We ran vdW-DF-cx on the (100) face of tetragonal AlLaZn3 [I4mm] (slab thickness = 4.3 Å) (remark: doubtful: it includes the strain energy of another functional's geometry) and found that its surface formation energy is 1.57 J/m².
We ran HSE06 on the (010) face of monoclinic I5Na4Rb [C2/m] (slab thickness = 6.9 Å) and found that its valence band maximum below the vacuum level is 5.94 eV.
When monoclinic Al3V5 [C2/m] is calculated with HSE06, the average DOS within approximately ±0.4 eV of the Fermi level is 0.510 states/eV per atom.
When a (001)-oriented film of Mg3PdPt (t_film ≈ 9 Å, surface ∥ parent {110}_tet, Ag replacing the outermost Mg) is calculated with r2SCAN, the work function Φ is 4.56 eV.
We ran LDA on the (001) face of monoclinic AgInTi [C2/m] (slab thickness = 9.6 Å) (remark: doubtful: it includes the strain energy of another functional's geometry) and found that its surface formation energy is 1.38 J/m².
When a neutral O vacancy (V(O)) in cubic BiCa2O4 [Fd-3m] (56 atoms per supercell, pure elements as reference) is calculated with PBEsol+D3(BJ) (remark: doubtful: it includes the strain energy of another functional's geometry), the formation energy is 1.43 eV.
We ran BEEF-vdW on a neutral P vacancy (site 1 of 6) in In4P3As [Pm] (32-atom cell, from the pure elements) (remark: doubtful: it includes the strain energy of another functional's geometry) and found that its formation energy is 1.96 eV.
We ran HISS on the (010) surface of CuSnSbSe3 [P21/m] (10.0 Å film) and found that its CBM depth below vacuum is 4.37 eV.